DFT results

At the optB86b-vdW level, TlAuCl4 (C2/c) shows a total magnetic moment per atom of 0.00 μ_B/atom.
At the r²SCAN level, LaScZn2 (P4/mmm) shows a maximum magnetic moment on an individual atom of 0.20 μB, a volume magnetization μ$_{0M}$ of 0.07 T, a magnitude of the spin polarisation of the Fermi-level density of states of 3 % and an energy change from FM to the most stable non-FM ordering of 5 meV per magnetic atom.